gaseous NbCl5(AsH3) (name: (arsine)pentachloroniobium) was studied in B2GP-PLYP-D3(BJ)//ωB97X-D3(BJ) (remark: not checked against measurements; DFT may falsely share the charge between the ion's pieces), where its adiabatic ionisation energy (cation relaxes to weakly associated fragments) equals 9.24 eV.

Within HSE06 + one-dimensional multiphonon theory, the point defect Se(O) in monoclinic HfO2 (on the O site with 3 Hf neighbours at a mean 2.08 Å, net spin 0 μB at charge 0 and 1 μB at charge -1) (remark: from an extrapolated curve; near or past the s-wave limit, so it only shows fast capture; such values missed their lab check badly, and real capture can be far faster) is found to have a direct NMP electron capture cross section, 300 K, charge state 0 of 2.8e-15 cm², a direct NMP electron capture cross section, 150 K, charge state 0 of 1.2e-15 cm², a direct NMP electron capture cross section, 450 K, charge state 0 of 4.5e-15 cm², an electron capture coefficient Cn at 300 K by direct multiphonon capture, initial charge state 0 of 2.6e-08 cm³/s and a local Arrhenius activation energy of the electron-capture cross-section σn at about 300 K, trap charge 0 before capture of 0.03 eV.

Within rev-vdW-DF2, CHCHCCHC on the Si-terminated C49-TiSi2(021) surface (a < c < b) (remark: this method missed its lab check) is found to have a formation energy relative to CH4(g) and H2(g) of 5.27 eV.

Within rev-vdW-DF2 on r²SCAN+rVV10 geometries, the reaction Si-O + H2O → Si-OH + H-O of one molecule with one Si-O bond in MgSiO3 glass (at one 1.55 Å bond picked for a low transition state, with the attacked Si bonded to 4 O, and the leaving O to 1 Si and 1 Mg at an angle of 151° to the bond) (remark: barely checked against measurements; a learned potential made the glass; other bonds change too; probably about 0.2 eV too low, to judge by coupled cluster on molecules; the search is unsure in glasses with a metal; includes the molecule's move from another atom, where it may react more easily; the attacked bond doesn't fully break) is found to have an E_act with respect to the molecule's most favorable state next to the bond of 0.50 eV.